First-principles data

Formula, Symmetry, Theory, Result, experimental value
CuPt₁₅Ni₄, P4/mmm, r2SCAN, states at the Fermi level per eV per atom of its element (Ni 3d) 1.86; states at the Fermi level per eV per atom of its element (Pt 5d) 0.98; states at the Fermi level per eV per atom of its element (Cu 3d) 0.28, -
Heusler Co2ZrSn, Fm-3m, r2SCAN, magnetisation 0.38 T; spin polarisation at Fermi level 100 %, saturation moment per atom = 0.378 μB (L2_1)